Computed values

When the (110) surface of TaNbCrRu (space group P4mm) (10.9 Å film) is calculated with r2SCAN (remark: doubtful: the cells may be in different spin or electronic states, so their differences needn't come from the stated change), the work function is 4.59 eV. When a (100)-oriented monoclinic ordered GaAs0.5Sb0.5 surface (space group P21, monoclinic) (3.8 Å thick) is calculated with PBEsol (remark: doubtful), the work function is 4.10 eV. We ran r²SCAN+SOC on a (010)-oriented monoclinic CaGa4 surface (space group C2/m, monoclinic) (9.1 Å thick) and found that its work function is 4.07 eV. When a (010) surface slab of CrRh2 (~14 Å thick ({10-10} of the parent hexagonal lattice)) is calculated with HSE06, the work function is 4.88 eV. We ran rVV10 on a nanosheet of trigonal Hf2Se6Sn (space group P-31m, trigonal) (2-layer) (remark: doubtful) and found that its work function is 5.90 eV. We ran N12 on the (110) surface of Sr5AgZn4 (space group P4/mmm) (5.4 Å film) and found that its work function is 2.33 eV. When a (110) surface slab of MnTa (approximately 13 Å thick, with Co on the outermost Mn sites) is calculated with r2SCAN, the work function is 4.43 eV. We ran r2SCAN on a (010)-oriented orthorhombic Ca2IrLa surface (space group Pnma, orthorhombic) (14.4 Å thick) and found that its work function is 2.63 eV. When a (110)-oriented tetragonal Al5CuNi4 surface (space group P4/mmm, tetragonal) (8.2 Å thick) is calculated with BEEF-vdW, the work function is 4.89 eV. We ran PBEsol on a (110) surface slab of tin arsenide (approximately 12 Å thick, with Al on the outermost Sn sites) and found that its work function is 4.55 eV. When a (100)-oriented tetragonal AgIn8 surface (space group I4/mmm, tetragonal) (14.7 Å thick) is calculated with PBEsol, the work function is 3.97 eV. We ran r²SCAN+rVV10 on a (100)-oriented tetragonal LiO6RuSr2 surface (space group I4/m, tetragonal) (10.9 Å thick) and found that its work function is 5.93 eV. When a (010) film of MgTiAu4 (about 9 Å thick ({001} on the underlying tetragonal axes), with Cu for the outermost Au) is calculated with WC, the work function is 4.23 eV. We ran PBEsol on a (010)-oriented orthorhombic nickel germanide surface (6.9 Å thick) and found that its work function is 4.66 eV. When a (100)-oriented tetragonal Ca2P3Pd2Pt2 surface (space group I-4m2, tetragonal) (6.1 Å thick) is calculated with HSE06, the work function is 4.19 eV. When a (10-11)-oriented rhombohedral Co7Ta6 surface (space group R-3m, rhombohedral) (8.2 Å thick) is calculated with HSE06, the work function is 4.11 eV. When a (11-20)-oriented rhombohedral C2N2TaTi3 surface (space group R-3m, rhombohedral) (4.6 Å thick) is calculated with r2SCAN, the work function is 3.69 eV. We ran r²SCAN+SOC on a (001)-oriented orthorhombic C2MoU surface (space group Pnma, orthorhombic) (5.5 Å thick) and found that its work function is 4.80 eV. We ran LDA on a (110)-oriented tetragonal PtSe surface (space group P42/m, tetragonal) (11.9 Å thick) and found that its work function is 5.08 eV. We ran rev-vdW-DF2 on a (001)-oriented tetragonal Ge6MgRh4 surface (space group I-42m, tetragonal) (4.5 Å thick) and found that its work function is 4.97 eV. When a (001)-oriented tetragonal Cu2V3 surface (space group I4/mmm, tetragonal) (13.7 Å thick) is calculated with GAM, the work function is 4.41 eV. When a (110)-oriented orthorhombic copper(II) molybdate surface (space group Cmcm, orthorhombic) (9.6 Å thick) is calculated with rev-vdW-DF2, the work function is 5.20 eV. When a (100)-oriented tetragonal BaSb2Zn2 surface (space group P4/nmm, tetragonal) (7.6 Å thick) is calculated with PBEsol, the work function is 3.69 eV. We ran HSE06 on a (110) surface slab of Au2Nb3 (with a thickness of about 10 Å) and found that its work function is 4.69 eV.